Compound & Space group & System & Functional & E_vac − EF [eV] \\
\hline
Rh₃Ta₂ (010) & Fdd2, orthorhombic & 9.8 Å film & LDA & 4.50 \\